Simulation summary

Within PBEsol, Pd4Cd4Bi (space group C2/m) is found to have an average volume per atom of 17.8 Å³ per atom.
Within mBEEF, Ta3Nb3PdPt (space group R3) (remark: doubtful: it includes the strain energy of another functional's geometry) is found to have an enthalpy of mixing ΔH_mix from the R32 end members Ta₃Nb₃Pt₂ and Ta₃Nb₃Pd₂ of -2.239 meV per atom.
Within HISS+SOC, the (100) facet of InAl₄Sb₅ (space group I4̄) (19.7 Å slab) is found to have an electron affinity χ of 4.18 eV.
Within BLYP, the (101̄0) facet of PdAuIn₂ (space group P3̄m1) (14.5 Å slab) (remark: doubtful: it includes the strain energy of another functional's geometry) is found to have a γ_surf of 0.48 J/m^2.
The (100) facet of HfPTe (space group Immm) (10.8 Å slab) was studied in HSEsol (remark: doubtful: it includes the strain energy of another functional's geometry), where its γ_surf equals 1.33 J/m^2.
La₄SbTe₃ (space group C2/m) was studied in PET-MAD-S 1.6 (machine-learned potential), where its average volume per atom equals 34.2 Å³ per atom.
Pt₅Se₆Te₄ (space group P3̄m1) was studied in HSE06+D3(BJ), where its electronic density of states near the Fermi level (within about 0.4 eV) equals 0.268 states/eV per atom.
The (101̄0) facet of mercury polonide (space group P3₁21) (5.3 Å slab) was studied in rev-vdW-DF2, where its ionisation energy equals 4.69 eV.
The (100) facet of Sc₂AgGa₂ (space group P4/mbm) (10.1 Å slab) was studied in HSE06, where its work function φ equals 3.73 eV.
Within LDA, Ti₆TeSe (space group Pm3̄) is found to have an electronic density of states near the Fermi level (within about 0.4 eV) of 1.370 states/eV per atom.
C on the N site (C_{N}) in Ga₄NP₂As (space group Pm) (1 of 4 replaced) was studied in mBEEF, where its calculated HOMO-LUMO gap equals 0.000 eV.
Within r²SCAN, In on the Cd site (In_{Cd}) (site 2 of 2) in CdZn₃O₄ (space group Pm) (1 of 4 replaced) is found to have a unit-cell parameter a of 5.757 Å, a unit-cell parameter b of 3.321 Å, a cell length c of 10.77 Å, an average bond length at the dopant site (4 nearest neighbors) of 2.090 Å and an atomic volume change ΔΩ/Ω0 of 0.538 %.
Within r²SCAN+D3(BJ), a 2D sheet of HfZrS₂Se₂ (space group P2₁/m) (1 layer thick) is found to have an ionisation energy of 6.23 eV.
Within LDA, the (001) facet of LiUN₂ (space group I4₁/amd) (11.0 Å slab) is found to have a calculated energy band gap of 0.00 eV.
Within PBEsol, LaIrCoP₂ (space group I4̄m2) is found to have a bulk modulus K of 134 GPa.
LaGa3Al4O12 (space group Cm) was studied in MACE-MPA-0+D3(BJ) (machine-learned potential), where its maximum phonon frequency at Γ (simulation cell) equals 839.7 cm-1.